According to DFT-PBEsol, the neutral point defect Sn_i in hexagonal SnSc2N (P6_3/mmc, #194) (32-atom host supercell) has a density of states within about 0.4 eV of the Fermi energy of 0.392 states/eV per atom. According to DFT-r2SCAN, Mn2In3 (P4/m) (remark: not the ground state) has a density of states within about 0.4 eV of the Fermi energy of 0.510 states/eV per atom, a spin polarization near E_F of -28.75 % and a highest spin magnetic moment among all atomic sites of 4.204 μ_B. At the DFT-PBEsol level, the point defect Zn_Ni in rhombohedral nickel carbide (1 out of 24) shows a density of states within about 0.4 eV of the Fermi energy of 0.584 states/eV per atom. At the DFT-PBEsol level, the neutral point defect V_Rh (next to 2 In and 10 Rh) in cubic InRh7 (Fm-3m, #225) (32-atom host supercell) shows a density of states within about 0.4 eV of the Fermi energy of 1.123 states/eV per atom.